hydroxylated α-Al₂O₃(0001) (15.3 bridging OH nm⁻²), reaction O-ZrCl3* + H2O → O-ZrCl2(OH)* + HCl (co-reactant's ligand exchange; following O-H* + ZrCl4 → O-ZrCl3* + HCl; the grafted Zr is bonded to one O and two OH of the surface), A_cell = 1.37 nm² / transition-state theory on rev-vdW-DF2//r2SCAN+rVV10 (remark: r2SCAN+rVV10 missed its lab check on barriers; the products lie above the transition state) / log10 reaction rate (s⁻¹ per free site, from the gas, 1 Torr, 100 °C): 3.9 / log10 reaction rate (s⁻¹ per free site, from the gas, 1 Torr, 200 °C): 3.8 / log10 reaction rate (s⁻¹ per free site, from the gas, 1 Torr, 300 °C): 3.7 / log10 reaction rate (s⁻¹ per free site, from the gas, 1 Torr, 400 °C): 3.7 / common logarithm of the rate coefficient in s⁻¹ for reaction from the adsorbed state at T = 100 °C: 5.0 / common logarithm of the rate coefficient in s⁻¹ for reaction from the adsorbed state at T = 200 °C: 6.8
β-Si₃N₄(0001) (NH₂: 6.0/nm², NH: 6.0/nm²), reaction N-SiH2(NHtBu)* + NH2 → N-SiH(NHtBu)* + NH3 (hydrogen abstraction by a radical; following N-H* + SiH2(NHtBu)2 → N-SiH2(NHtBu)* + tBuNH2; the grafted Si is bonded to one NH of the surface), A_cell = 1.50 nm² / transition-state theory on HSE06-D3(BJ)//r2SCAN+rVV10 with a CCSD(T) cluster correction (remark: not checked against measurements) / log10 reaction rate (s⁻¹ per free site, from the gas, 1 Torr, 100 °C): 2.1 / log10 reaction rate (s⁻¹ per free site, from the gas, 1 Torr, 200 °C): 2.3 / log10 reaction rate (s⁻¹ per free site, from the gas, 1 Torr, 300 °C): 2.5 / log10 reaction rate (s⁻¹ per free site, from the gas, 1 Torr, 400 °C): 2.6 / common logarithm of the rate coefficient in s⁻¹ for reaction from the adsorbed state at T = 100 °C: 9.2 / common logarithm of the rate coefficient in s⁻¹ for reaction from the adsorbed state at T = 200 °C: 9.8
clean (100) surface of Cu, reaction N2H4 → NHNH2* + H* (dissociative adsorption), in-plane supercell area 1.01 nm² / transition-state theory on r2SCAN+rVV10 (remark: this method missed its lab check on barriers) / base-10 logarithm of the per-site rate (s⁻¹, per free site) of barrier crossing from the gas at 1 Torr and 300 °C: 3.8 / base-10 logarithm of the per-site rate (s⁻¹, per free site) of barrier crossing from the gas at 1 Torr and 400 °C: 3.5 / log10 of the rate coefficient in s⁻¹ for crossing the barrier out of the adsorbed state at 100 °C: 1.3 / log10 of the rate coefficient in s⁻¹ for crossing the barrier out of the adsorbed state at 200 °C: 3.7 / log10 of the rate coefficient in s⁻¹ for crossing the barrier out of the adsorbed state at 300 °C: 5.3 / log10 of the rate coefficient in s⁻¹ for crossing the barrier out of the adsorbed state at 400 °C: 6.4
α-cristobalite SiO2(101) with 4.9 F per nm², etch step (*O)SiF3 + F(g) → *O• + SiF4(g) (F• breaking the last Si-O back bond, from the Si side; once the site has reacted with 2 HF), 1.63 nm² cell / transition-state theory on r2SCAN+rVV10 (remark: this method missed its lab check on barriers; a barrierless path may exist; semilocal DFT tends to lower or remove radicals' barriers) / log10 of the rate per empty site in s⁻¹ for gas-phase reactant at 1 Torr crossing the barrier at 25 °C: 3.4 / log10 of the rate per empty site in s⁻¹ for gas-phase reactant at 1 Torr crossing the barrier at 250 °C: 3.7 / log10 of the rate per empty site in s⁻¹ for gas-phase reactant at 1 Torr crossing the barrier at 600 °C: 3.9 / log10 of the unimolecular rate constant in s⁻¹ at 25 °C, adsorbed state to transition state: 8.1 / log10 of the unimolecular rate constant in s⁻¹ at 250 °C, adsorbed state to transition state: 10.0
amorphous Si₂N₂O with NH₂, OH and NH surface densities of 1.7, 3.4 and 3.4 nm⁻², respectively, etch step (*NH)2(*O)Si(OH) + HCl(g) → (*NH)2SiCl(OH) + *OH (HCl breaking the Si-O back bond), at the Si atom initially bonded to two O (1.62, 1.66 Å) and two N (1.70, 1.73 Å), 1.66 Å bond cleaved, 1.18 nm² surface cell / transition-state theory on rev-vdW-DF2//r2SCAN+rVV10 (remark: r2SCAN+rVV10 missed its lab check on barriers; a higher saddle may lie on the way; its edge-sharing tetrahedra may be unusually reactive; one patch of a glass that a learned potential made; one site of one small amorphous model; the saddle covers only a later part of the step; the surface is metastable, as it has a lower form) / log10 reaction rate (s⁻¹ per free site, from gas, 1 Torr, 250 °C): -7.5 / log10 reaction rate (s⁻¹ per free site, from gas, 1 Torr, 600 °C): -3.3
H-covered Ge(111), reaction GaCH3(g) + H* → GaH(CH3)* (insertion in a surface bond) at a surface Ge atom, 1.25 nm² cell / transition-state theory on rev-vdW-DF2//r2SCAN+rVV10 (remark: not checked against measurements) / base-10 logarithm of the per-site rate (s⁻¹, per free site) of barrier crossing from the gas at 1 Torr and 300 °C: 0.6 / base-10 logarithm of the per-site rate (s⁻¹, per free site) of barrier crossing from the gas at 1 Torr and 400 °C: 0.9 / base-10 logarithm of the per-site rate (s⁻¹, per free site) of barrier crossing from the gas at 1 Torr and 500 °C: 1.1 / log10 of the rate coefficient in s⁻¹ for crossing the barrier out of the adsorbed state at 300 °C: 9.1 / log10 of the rate coefficient in s⁻¹ for crossing the barrier out of the adsorbed state at 400 °C: 9.5 / log10 of the rate coefficient in s⁻¹ for crossing the barrier out of the adsorbed state at 500 °C: 9.8
α-AlF₃(112̄0) surface, ligand transfer F* + SiHCl(CH3)2 → Cl* + SiHF(CH3)2, which hands Cl to a top Al atom (originally bonded to 5 F), 1.39 nm² slab cell / transition-state theory on ωB97M-V//r2SCAN+rVV10 (remark: r2SCAN+rVV10 missed its lab check on barriers; a lower path may exist; the products lie above the transition state) / log10 of the rate per empty site in s⁻¹ for gas-phase reactant at 1 Torr crossing the barrier at 150 °C: 2.3 / log10 of the rate per empty site in s⁻¹ for gas-phase reactant at 1 Torr crossing the barrier at 250 °C: 1.9 / log10 of the rate per empty site in s⁻¹ for gas-phase reactant at 1 Torr crossing the barrier at 350 °C: 1.6 / log10 of the unimolecular rate constant in s⁻¹ at 150 °C, adsorbed state to transition state: 3.7 / log10 of the unimolecular rate constant in s⁻¹ at 250 °C, adsorbed state to transition state: 5.4 / log10 of the unimolecular rate constant in s⁻¹ at 350 °C, adsorbed state to transition state: 6.5
clean AlAs(001)-c(4×4)β, reaction SiH4(g) → SiH3* + H* (dissociative adsorption) at the two atoms of one dimer (bare As and bare As), the dimer is the middle one of its block, 1.28 nm² cell / transition-state theory on rev-vdW-DF2//r2SCAN+rVV10 (remark: r2SCAN+rVV10 missed its lab check on barriers) / log10 reaction rate (s⁻¹ per free site, from the gas, 1 Torr, 400 °C): -6.7 / log10 reaction rate (s⁻¹ per free site, from the gas, 1 Torr, 550 °C): -4.8 / log10 reaction rate (s⁻¹ per free site, from the gas, 1 Torr, 700 °C): -3.5
Ge(001)-(2×1):H surface, apart from the reacting sites, reaction SiHCl3(g) → SiHCl2* + Cl* (dissociative adsorption; SiHCl2 goes to the Ge atom and Cl to the Ga atom) at the two atoms of one dimer (bare Ge and bare Ga), in-plane supercell area 2.56 nm² / transition-state theory on HSE06-D3(BJ)//r2SCAN+rVV10 with a ωB97M-V cluster correction (remark: r2SCAN+rVV10 missed its lab check on barriers) / base-10 logarithm of the per-site rate (s⁻¹, per free site) of barrier crossing from the gas at 1 Torr and 300 °C: -1.3 / base-10 logarithm of the per-site rate (s⁻¹, per free site) of barrier crossing from the gas at 1 Torr and 400 °C: -0.9 / base-10 logarithm of the per-site rate (s⁻¹, per free site) of barrier crossing from the gas at 1 Torr and 500 °C: -0.6 / log10 of the rate coefficient in s⁻¹ for crossing the barrier out of the adsorbed state at 300 °C: 4.6 / log10 of the rate coefficient in s⁻¹ for crossing the barrier out of the adsorbed state at 400 °C: 5.8 / log10 of the rate coefficient in s⁻¹ for crossing the barrier out of the adsorbed state at 500 °C: 6.6
Si(100)-(2×1), with one H on each dimer atom, etch step (*Si)2(*SiH)Si(OCH3) + HCl(g) → (*Si)2SiCl(OCH3) + *SiH2 (HCl breaking the Si-Si dimer bond), 1.18 nm² cell / transition-state theory on rev-vdW-DF2//r2SCAN+rVV10 (remark: r2SCAN+rVV10 missed its lab check on barriers) / log10 reaction rate (s⁻¹ per free site, from gas, 1 Torr, 25 °C): -10.8 / log10 reaction rate (s⁻¹ per free site, from gas, 1 Torr, 250 °C): -4.9 / log10 reaction rate (s⁻¹ per free site, from gas, 1 Torr, 600 °C): -1.6 / common logarithm of the rate coefficient in s⁻¹ for crossing the barrier from the adsorbed state at 25 °C: -6.7 / common logarithm of the rate coefficient in s⁻¹ for crossing the barrier from the adsorbed state at 250 °C: 1.6 / common logarithm of the rate coefficient in s⁻¹ for crossing the barrier from the adsorbed state at 600 °C: 6.0
otherwise H-covered 3C-SiC(001)-2×1, reaction H(g) + CH3* → CH2* + H2(g) (abstraction by a radical) at a surface Si atom, neighbouring Si site occupied by H, cell area 1.52 nm² / transition-state theory on RPBE//r2SCAN+rVV10 (remark: r2SCAN+rVV10 missed its lab check on barriers; a lower path may exist) / base-10 logarithm of the per-site rate (s⁻¹, per free site) of barrier crossing from the gas at 1 Torr and 1100 °C: 4.8 / base-10 logarithm of the per-site rate (s⁻¹, per free site) of barrier crossing from the gas at 1 Torr and 1350 °C: 4.9 / base-10 logarithm of the per-site rate (s⁻¹, per free site) of barrier crossing from the gas at 1 Torr and 1600 °C: 5.0
H-terminated Ge(001)-(2×1), reaction SnH4(g) + H* → SnH3* + H2(g) (exchange with a surface group; the two bonds swap partners) at a surface Sn atom next to Ge, in-plane supercell area 2.56 nm² / transition-state theory on ωB97M-V//r2SCAN+rVV10 (remark: not checked against measurements) / base-10 logarithm of the per-site rate (s⁻¹, per free site) of barrier crossing from the gas at 1 Torr and 300 °C: -10.2 / base-10 logarithm of the per-site rate (s⁻¹, per free site) of barrier crossing from the gas at 1 Torr and 400 °C: -8.2 / base-10 logarithm of the per-site rate (s⁻¹, per free site) of barrier crossing from the gas at 1 Torr and 500 °C: -6.7 / log10 of the rate coefficient in s⁻¹ for crossing the barrier out of the adsorbed state at 300 °C: -2.9 / log10 of the rate coefficient in s⁻¹ for crossing the barrier out of the adsorbed state at 400 °C: -0.7 / log10 of the rate coefficient in s⁻¹ for crossing the barrier out of the adsorbed state at 500 °C: 1.0
otherwise H-terminated InN(0001), reaction GaCl(g) + NH2* → NH(GaHCl)* (insertion in a surface bond) at a surface In atom, θ(H) = 3/4, H adsorbed on a neighbouring In atom, in-plane cell area 1.30 nm² / transition-state theory on HSE06-D3(BJ)//r2SCAN+rVV10 (remark: not checked against measurements; other bonds change too; the surface rearranged as it relaxed) / base-10 logarithm of the per-site rate (s⁻¹, per free site) of barrier crossing from the gas at 1 Torr and 400 °C: -5.0 / base-10 logarithm of the per-site rate (s⁻¹, per free site) of barrier crossing from the gas at 1 Torr and 550 °C: -3.6 / base-10 logarithm of the per-site rate (s⁻¹, per free site) of barrier crossing from the gas at 1 Torr and 700 °C: -2.6
bixbyite-structured Y₂O₃ (111) surface without adsorbates, etch step *Y + *OH + HF(g) → *Y-F + H2O(g) (HF turning OH into H2O; once the site has reacted with 1 HF), A_cell = 1.94 nm² / transition-state theory on r2SCAN+rVV10 (remark: not checked against measurements; a higher saddle may lie on the way; the barrier may be largely the molecule's release from another site) / log10 reaction rate (s⁻¹ per free site, from gas, 1 Torr, 600 °C): 3.7 / common logarithm of the rate coefficient in s⁻¹ for crossing the barrier from the adsorbed state at 25 °C: -4.4 / common logarithm of the rate coefficient in s⁻¹ for crossing the barrier from the adsorbed state at 250 °C: 3.2 / common logarithm of the rate coefficient in s⁻¹ for crossing the barrier from the adsorbed state at 600 °C: 7.2
bare wurtzite ZnO(10-10), reaction H2 → H* + H* (dissociative adsorption), A_cell = 1.34 nm² / transition-state theory on rev-vdW-DF2//r2SCAN+rVV10 (remark: r2SCAN+rVV10 missed its lab check on barriers) / log10 reaction rate (s⁻¹ per free site, from the gas, 1 Torr, 100 °C): 2.8 / log10 reaction rate (s⁻¹ per free site, from the gas, 1 Torr, 200 °C): 2.9 / log10 reaction rate (s⁻¹ per free site, from the gas, 1 Torr, 300 °C): 3.0 / log10 reaction rate (s⁻¹ per free site, from the gas, 1 Torr, 400 °C): 3.0
clean zb ZnS(110) slab, etch step CCl4(g) → CCl3 (near the surface, with no covalent bond to it) + Cl (on 1 Zn), where the CCl3 is held as a cation (CCl4 breaking its C-Cl bond), 1.22 nm² slab cell / transition-state theory on rev-vdW-DF2//r2SCAN+rVV10 (remark: not checked against measurements; the saddle may be that of another motion) / log10 of the rate per empty site in s⁻¹ for gas-phase reactant at 1 Torr crossing the barrier at 25 °C: -7.3 / log10 of the rate per empty site in s⁻¹ for gas-phase reactant at 1 Torr crossing the barrier at 250 °C: -3.1 / log10 of the rate per empty site in s⁻¹ for gas-phase reactant at 1 Torr crossing the barrier at 600 °C: -0.7 / log10 of the unimolecular rate constant in s⁻¹ at 25 °C, adsorbed state to transition state: -2.4 / log10 of the unimolecular rate constant in s⁻¹ at 250 °C, adsorbed state to transition state: 4.3 / log10 of the unimolecular rate constant in s⁻¹ at 600 °C, adsorbed state to transition state: 7.9
clean AlN(101̄0) surface, etch step CF4(g) → CF2 (on 1 N) + 2 F (each on 1 Al), with the surface's Al-N formed, and Al-N parted (CF4 breaking its C-F bond), A_cell = 0.93 nm² / transition-state theory on r2SCAN+rVV10 (remark: not checked against measurements; a lower path may exist; crowded by its periodic images) / log10 reaction rate (s⁻¹ per free site, from gas, 1 Torr, 25 °C): -8.1 / log10 reaction rate (s⁻¹ per free site, from gas, 1 Torr, 250 °C): -3.1 / log10 reaction rate (s⁻¹ per free site, from gas, 1 Torr, 600 °C): -0.2 / common logarithm of the rate coefficient in s⁻¹ for crossing the barrier from the adsorbed state at 25 °C: -3.6 / common logarithm of the rate coefficient in s⁻¹ for crossing the barrier from the adsorbed state at 250 °C: 3.7 / common logarithm of the rate coefficient in s⁻¹ for crossing the barrier from the adsorbed state at 600 °C: 7.7
amorphous GaF₃, ligand transfer F* + SiCl4 → Cl* + SiFCl3, which hands Cl to a top Ga atom (originally bonded to 5 F), 1.39 nm² slab cell / transition-state theory on RPBE//r2SCAN+rVV10 (remark: r2SCAN+rVV10 missed its lab check on barriers; one site of one small amorphous model) / log10 of the rate per empty site in s⁻¹ for gas-phase reactant at 1 Torr crossing the barrier at 150 °C: -8.9 / log10 of the rate per empty site in s⁻¹ for gas-phase reactant at 1 Torr crossing the barrier at 250 °C: -7.1 / log10 of the rate per empty site in s⁻¹ for gas-phase reactant at 1 Torr crossing the barrier at 350 °C: -5.8
β2 phase of the otherwise clean GaAs(001)-(2×4) surface, reaction AsH3(g) + CH3* → AsH2* + CH4(g) (exchange with a surface group; the molecule's H atom bonds to the surface group's C atom, and the rest of the molecule stays on the surface) at a surface Ga atom at the trench's edge, neighbouring As site occupied by H, cell area 2.55 nm² / transition-state theory on RPBE//r2SCAN+rVV10 (remark: not checked against measurements) / base-10 logarithm of the per-site rate (s⁻¹, per free site) of barrier crossing from the gas at 1 Torr and 400 °C: -8.0 / base-10 logarithm of the per-site rate (s⁻¹, per free site) of barrier crossing from the gas at 1 Torr and 550 °C: -6.1
hydroxylated bixbyite In₂O₃(111) (3.4 bridging OH nm⁻²), reaction O-ZnMe* + H2O → O-Zn(OH)* + CH4 (co-reactant's ligand exchange; following O-H* + ZnMe2 → O-ZnMe* + CH4; the grafted Zn is bonded to one O and one OH of the surface), in-plane supercell area 1.78 nm² / transition-state theory on HSE06-D3(BJ)//r2SCAN+rVV10 (remark: r2SCAN+rVV10 missed its lab check on barriers) / base-10 logarithm of the per-site rate (s⁻¹, per free site) of barrier crossing from the gas at 1 Torr and 200 °C: -2.7 / base-10 logarithm of the per-site rate (s⁻¹, per free site) of barrier crossing from the gas at 1 Torr and 300 °C: -1.9 / base-10 logarithm of the per-site rate (s⁻¹, per free site) of barrier crossing from the gas at 1 Torr and 400 °C: -1.4 / log10 of the rate coefficient in s⁻¹ for crossing the barrier out of the adsorbed state at 100 °C: -5.4 / log10 of the rate coefficient in s⁻¹ for crossing the barrier out of the adsorbed state at 200 °C: -1.6 / log10 of the rate coefficient in s⁻¹ for crossing the barrier out of the adsorbed state at 300 °C: 0.9
bare germanium (001) wafer surface, 2×1 reconstructed, reaction SiH2Cl2(g) → SiHCl2* + H* (dissociative adsorption; SiHCl2 goes to the B atom and H to the Ge atom) at the two atoms of one dimer (bare Ge and bare B), in-plane supercell area 2.56 nm² / transition-state theory on r2SCAN+rVV10 (remark: this method missed its lab check on barriers; a higher saddle may lie on the way; one fragment hasn't reached its own site; the saddle covers only a later part of the step) / base-10 logarithm of the per-site rate (s⁻¹, per free site) of barrier crossing from the gas at 1 Torr and 400 °C: 4.3 / base-10 logarithm of the per-site rate (s⁻¹, per free site) of barrier crossing from the gas at 1 Torr and 500 °C: 4.0 / log10 of the rate constant in s⁻¹ from the start of the path at 300 °C: 9.9 / log10 of the rate constant in s⁻¹ from the start of the path at 400 °C: 10.4 / log10 of the rate constant in s⁻¹ from the start of the path at 500 °C: 10.7
otherwise H-covered diamond(001)-2×1, reaction C2H2(g) → C2H2* (addition to dangling bonds; one C atom bonds to the bare site) at a bare C atom, neighbouring C site occupied by H, cell area 1.01 nm² / transition-state theory on ωB97M-V//r2SCAN+rVV10 (remark: r2SCAN+rVV10 missed its lab check on barriers) / base-10 logarithm of the per-site rate (s⁻¹, per free site) of barrier crossing from the gas at 1 Torr and 700 °C: 2.9 / base-10 logarithm of the per-site rate (s⁻¹, per free site) of barrier crossing from the gas at 1 Torr and 900 °C: 3.0 / base-10 logarithm of the per-site rate (s⁻¹, per free site) of barrier crossing from the gas at 1 Torr and 1100 °C: 3.2
GaN(0001) with 3 F per 4 outermost Ga atoms, ligand transfer F* + SiCl4 → Cl* + SiFCl3, which hands Cl to a top Ga atom (originally bonded to 3 N and 3 F), 1.40 nm² slab cell / transition-state theory on RPBE//r2SCAN+rVV10 (remark: r2SCAN+rVV10 missed its lab check on barriers; a higher saddle may lie on the way; a lower path may exist; other bonds change too; the polar slab has an unscreened field) / log10 of the rate per empty site in s⁻¹ for gas-phase reactant at 1 Torr crossing the barrier at 350 °C: -7.5
HfO₂(1̄11) (monoclinic, fluorinated surface, 18.3 F/nm²), ligand transfer F* + TiCl4 → Cl* + TiFCl3, which hands Cl to a top Hf atom (originally bonded to 5 F and 3 O; already with 2 Cl in place of as many F; already 2.8 Å from its original site), 1.31 nm² slab cell / transition-state theory on RPBE//r2SCAN+rVV10 (remark: r2SCAN+rVV10 missed its lab check on barriers; a higher saddle may lie on the way; a lower path may exist; the barrier may be largely the molecule's release from another site; the starting surface has a lower form; the surface is metastable, as it has a lower form) / log10 of the rate per empty site in s⁻¹ for gas-phase reactant at 1 Torr crossing the barrier at 150 °C: -27.0 / log10 of the rate per empty site in s⁻¹ for gas-phase reactant at 1 Torr crossing the barrier at 250 °C: -21.8 / log10 of the rate per empty site in s⁻¹ for gas-phase reactant at 1 Torr crossing the barrier at 350 °C: -18.3
Si₀.₅Ge₀.₅(100) 2×1 with a single Cl bonded to each dimer atom, etch step (*Ge)(*Si)GeCl2 + Cl(g) → (*Ge)GeCl3 + *Si• (Cl• breaking the Ge-Si back bond, from the Ge side; once the site has reacted with 1 Cl2), at a site where one Ge atom starts bonded to Cl at 2.18, Cl at 2.27, Si at 2.44, Ge at 2.53 Å, 1.22 nm² cell / transition-state theory on HSE06-D3(BJ)//r2SCAN+rVV10 with a ωB97M-V cluster correction (remark: r2SCAN+rVV10 missed its lab check on barriers; includes the strain of a crowded layer; one random arrangement of the alloy; semilocal DFT tends to lower or remove radicals' barriers; the path was followed in a higher electronic state; the saddle may be that of another motion; without the halogen atom's spin-orbit coupling) / log10 of the rate per empty site in s⁻¹ for gas-phase reactant at 1 Torr crossing the barrier at 25 °C: 3.8 / log10 of the rate per empty site in s⁻¹ for gas-phase reactant at 1 Torr crossing the barrier at 250 °C: 4.0 / log10 of the rate per empty site in s⁻¹ for gas-phase reactant at 1 Torr crossing the barrier at 600 °C: 4.1
β-phase Ga₂O₃(010) surface after hydroxylation, with areal densities of 5.8 nm⁻² for terminal OH and 5.8 nm⁻² for bridging OH, reaction O-GaMe2* + H2O2 → O-GaMe(OMe)* + H2O (oxidant's insertion; following O-H* + GaMe3 → O-GaMe2* + CH4; the grafted Ga is bonded to one O and one OH of the surface), in-plane supercell area 1.37 nm² / transition-state theory on RPBE//r2SCAN+rVV10 (remark: not checked against measurements) / base-10 logarithm of the per-site rate (s⁻¹, per free site) of barrier crossing from the gas at 1 Torr and 100 °C: -11.5 / base-10 logarithm of the per-site rate (s⁻¹, per free site) of barrier crossing from the gas at 1 Torr and 200 °C: -8.9 / base-10 logarithm of the per-site rate (s⁻¹, per free site) of barrier crossing from the gas at 1 Torr and 300 °C: -7.2 / base-10 logarithm of the per-site rate (s⁻¹, per free site) of barrier crossing from the gas at 1 Torr and 400 °C: -6.0 / log10 of the rate coefficient in s⁻¹ for crossing the barrier out of the adsorbed state at 100 °C: -0.9